With r2SCAN, we obtain for Zr₈N₅ (P4̄m2) a computed energy gap of 0.00 eV.
Calculations on Sc₂NbN₃ (I4/mmm) with r2SCAN yield a computed energy gap of 0.00 eV.
Calculations on Sr₉O₇ (R3̄m) with PBEsol yield a computed energy gap of 0.00 eV.
With HSEsol, we obtain for BeHgGeSiAs₄ (I4̄) a computed energy gap of 1.10 eV.